Simulation summary

With DFT-HSE06, we obtain for Irᵢ in baddeleyite-type hafnium oxide (charge +2, spin 1/2, about Ci symmetry, nucleus: Hf with 7 O at 2.04 to 2.25 Å and 1 Ir at 2.58 Å, 2.58 Å from the atom with the most spin, mean of 2 alike) (remark: hardly checked against measurements for such a metal; the isotropic part lacks core polarization) a ¹⁷⁷Hf principal hyperfine coupling constant (smallest in magnitude) of -3.04 MHz, a ¹⁷⁷Hf HFC principal value A_ii (second largest in magnitude) of -4.08 MHz and a hafnium-177 hyperfine interaction tensor eigenvalue farthest from zero of -4.89 MHz.